Calculations on Sr<sub>2</sub>LuWO<sub>6</sub> [#12] (+6.75% shear strain between [100] and [010]) with GGA-PBEsol yield a density of states within about 0.2 eV of the Fermi level of 0.337 states/eV per atom, an energy relative to the unstrained cell of 10.04 meV/atom and a shear stress of 3.982 GPa.
With HISS, we obtain for SrAuZn<sub>2</sub>Ge [#107] (on the lattice of CaAuZn2Ge) a density of states within about 0.2 eV of the Fermi level of 0.249 states/eV per atom.
Calculations on Ba<sub>2</sub>Sr<sub>2</sub>ZnAu [#115] with MACE-MPA-0 (machine-learned potential) yield a bulk modulus of 19 GPa.
Calculations on Cs<sub>2</sub>BiOF<sub>5</sub> [#107] with optB88-vdW (remark: doubtful: it includes the strain energy of another functional's geometry) yield an energy of formation of -2.33 eV per atom.